Computed values

At the r2SCAN meta-GGA level, the intrinsic SF on (111) in InP [F-43m] (p-type, carrier concentration 10×10²⁰ cm⁻³) shows a normal displacement across the fault (positive for expansion) of 0.023 Å. According to r2SCAN meta-GGA, the I1-type BSF on (0001) in AlN [P63mc] (p-type, carrier concentration 10×10²⁰ cm⁻³) has a normal displacement across the fault (positive for expansion) of 0.038 Å.